Simulation summary

LaPd4Hg [F-43m] by revTPSS -> heat of formation -0.64 eV/atom
Co4As3PS4 [Cm] by PET-OMat-S (machine-learned potential) -> heat of formation -0.46 eV/atom